Calculated properties

## CsNa3P4O12·4H2O in Imm2
r2SCAN results
u_rms(Cs) along a at 298 K: 0.246 Å
rms displacement u_rms of Cs along [010] at T = 298 K: 0.176 Å
rms vibrational amplitude of cesium in the c direction at 298 K: 0.129 Å
u_rms(Na) along a at 298 K: 0.122 Å
rms displacement u_rms of Na along [010] at T = 298 K: 0.119 Å
rms vibrational amplitude of sodium in the c direction at 298 K: 0.139 Å

## BeCrDy3S7 in P6_3, at T = 600 K
r2SCAN results
phonon frequency at which cumulative κ_lat reaches 50% of the total: 38 cm^-1
phonon frequency at which cumulative κ_lat reaches 90% of the total: 157 cm^-1

## Pr4O4(PO4)Cl in Pmn21
r2SCAN results
largest linear electro-optic coefficient: 1.81 pm/V
maximum electro-optic figure of merit n³r: 13.4 pm/V
maximum n³r/ε with ε along the applied field: 0.80 pm/V

## Br2Hg3Te2 in I2_13
r²SCAN+rVV10 and r²SCAN results
elastic stiffness constant C11: 26.5 GPa
elastic stiffness constant C12: 20.8 GPa
elastic stiffness constant C44: 9.8 GPa